First-principles data

compound & system & theory & computed bandgap [eV] \\
\hline
Ga2AlP2Sb & (11-20) film, about 8 Å thick (on the ordered crystal's own axes) & HSE06@PBE & 1.47 \\